Simulation summary

[HSE03] Sc2Se2Te, sheet, +0.75% biaxial strain in its plane: theoretical band gap = 1.16 eV
[PET-OMAD-S (machine-learned potential)] AlAsGa2P4 [P-4m2, no. 115]: volume = 21.2 Å³/atom